Simulation summary

DFT-PBEsol run on Ta4As3P (C2) finished: average distance d_avg from P to the 6 nearest atoms = 2.559 angstrom, average distance d_avg from As to the 6 nearest atoms = 2.590 angstrom